Formula; Space group; Case; Functional; Change in volume [%]
InScCu2O2Te2; P4mm; at 5 GPa; r²SCAN; -6.535
MgSc2SnO6; R3; at 8 GPa; r²SCAN; -4.212
AlBN2; R3m, #160; P = 1.5 GPa; r²SCAN; -0.563
In4Se3S; R3m; at 1.5 GPa; r²SCAN+D3(BJ); -4.664
AgInTe2; I-42d; at 1.5 GPa; HSE06; -3.391
h-BN; -; P = 4 GPa; r²SCAN+rVV10; -7.111
K4CdAs2; R-3m, #166; P = 4 GPa; r²SCAN; -15.66
FeRh2In; P4/mmm, #123; P = 6 GPa; r²SCAN; -2.967
Al3AsSb2; P3m1, #156; P = 0.5 GPa; r²SCAN; -0.806
ZnSiN2; I-42d; at 3 GPa; r²SCAN; -1.310
WCl6; R-3, #148; P = 4 GPa; HSE06+D3; -22.11
CdTl4P4S; R3m, #160; P = 0.5 GPa; r²SCAN; -0.881